DFT results

According to PET-MAD-S 1.6 (machine-learned potential), Al1 B1 N1 Sb1 (P3m1) has a volume per atom of 15.0 Å³ per atom.
According to mBEEF, C24H14N2O2Se2 (P21/c) (remark: doubtful) has a harmonic average of the effective mass of holes over crystal directions of 4.833 m_0.
At the DFT-r2SCAN level, Al1 Cu6 Ti5 (Immm) (+1.6% biaxial strain in (010), no Poisson relaxation) shows a net magnetic moment μ of 0.38 μ_B/atom.
At the r²SCAN+SOC level, Fe1 V1 (Imma) (remark: doubtful) shows a DOS within ~0.2 eV of EF of 0.732 states/eV per atom, a maximum site-projected spin moment of 2.341 μ_B and a highest atom-resolved orbital moment mL in absolute value of 0.037 μ_B. In experiments on Fe1 V1 (CsCl type, ordered, Pm-3m), the ordered moment is 1.14 μB (for Fe, approximate, derived from sublattice moments of 80% ordered sample).
According to OFR2, Nb5 Te2 (I4/mmm) has a DOS within ~0.2 eV of EF of 0.848 states/eV per atom.
At the SevenNet-0 (machine-learned potential) level, In1 Ni12 Si3 (P4/mmm) shows a frequency of the lowest Γ-point optical mode (negative values denote imaginary frequencies) of 60.98 1/cm.
According to DFT-HSE06, SrLa2SnO6 (R-3) (on the lattice of CaLa2SnO6) has a calculated energy band gap of 5.82 eV.
At the rev-vdW-DF2 level, Ir3Te4 (R-3m) shows a volume per atom of 23.5 Å³ per atom.
According to DFT-PBEsol, HgPb3S2SeTe (I4mm) has a DOS within ~0.4 eV of EF of 0.207 states/eV per atom.
According to DFT-PBEsol, Na2Cd2PSb (R3m) has an enthalpy of formation of -0.25 eV per atom.
At the DFT-PBEsol level, Cd1 Hg7 Te8 (C2/m) (pressurized to 2 GPa) shows a volume per atom of 26.3 Å³ per atom.
According to CHGNet 0.3.0+D3(BJ) (machine-learned potential), SNAS (Sr3Al3Si2NbO14) has a volume per atom of 12.9 Å³ per atom.
At the DFT-PBEsol level, Sn2Cd2SeTe3 (Cmmm) (on the lattice of Sn2Ge2SeTe3) shows a calculated energy band gap of 0.00 eV.
According to DFT-PBEsol, B4 In1 P1 Sb4 (I-4) has an enthalpy of formation of 0.33 eV per atom.
At the HSE06+BSE level, Ge1 Mg6 O8 (Fm-3m) ((001) biaxial strain, ε = +0.8%) shows a BSE refractive index at 589 nm of 1.823.
At the vdW-DF-cx level, Pd7Ge2Si2 (P3m1) (remark: doubtful: it includes the strain energy of another functional's geometry) shows an enthalpy of formation of -0.37 eV per atom.
According to DFT-r2SCAN, V2PdAuS4 (P-31m) has a mass density of 6.776 g cm⁻³, a mean nearest-neighbour (NN) spacing of 2.314 Å, a cell length a of 5.486 Å and a length of lattice vector c of 15.05 Å.
According to DFT-r2SCAN, Pb4 S1 Se2 Te1 (I-42m) has a mass density of 5.836 g cm⁻³, a mean nearest-neighbour (NN) spacing of 2.920 Å, a cell length a of 6.878 Å, a length of lattice vector c of 13.79 Å and an average nearest-neighbor distance at the 4-coordinate Pb site of 2.985 Å.
According to OFR2, Al1 Ga6 Mg1 (P4/mmm) (pressurized to 10 GPa) has a volume per atom of 15.2 Å³ per atom.
According to rVV10, ZnSnSeTe (P3m1) has an elastic stiffness c44 of 6.99 GPa and a Poisson's ratio νH in the Hill approximation of 0.323.
According to DFT (LDA), B3 In3 N4 P2 (P3m1) has a DOS within ~0.4 eV of EF of 0.141 states/eV per atom.
According to WC, Ni1 Ru2 W1 (P4/mmm) has a DOS within ~0.2 eV of EF of 0.606 states/eV per atom and a mean carrier speed at the Fermi energy of 4.495 10⁵ m/s.
According to r²SCAN+rVV10, Ag8 Ga1 (I4/mmm) has an enthalpy of formation of 0.00 eV per atom.
According to DFT-HSE06, Co4AgNi (P-6m2) has a calculated energy band gap of 0.00 eV.
According to HISS+SOC, HfSnS4 (P-3m1) has a calculated energy band gap of 2.27 eV.
At the MN12-SX level, C8H14O4 (P1) (pressurized to 1.5 GPa) shows a calculated energy band gap of 6.88 eV.
At the DFT-r2SCAN level, Ag1 Hf1 Zr1 (P4/mmm) shows a speed of sound (shear waves, polycrystal) of 2.218 km s⁻¹ and a Debye temperature ΘD from the average sound velocity of 268.5 K.
At the DFT-PBEsol level, Pd5Ag (C2/m) shows a DOS within ~0.2 eV of EF of 1.693 states/eV per atom.
At the HSE06+D3 level, C6F4I2 (P21/c) (+2% biaxial strain in the (001) plane) shows a calculated direct band gap of 3.977 eV.
At the DFT-PBEsol level, Al4 Ir2 Mn1 (R-3m) shows a cell length a of 4.212 Å, a length of lattice vector c of 20.07 Å, a mass density of 8.845 g cm⁻³ and a mean nearest-neighbour (NN) spacing of 2.508 Å.
According to DFT-PBEsol, Mn3Cu (Pmmn) (remark: doubtful) has a volume per atom of 10.7 Å³ per atom.
At the DFT-r2SCAN level, Mo1 Ru1 Si1 (P-6m2) shows a volume per atom of 13.9 Å³ per atom.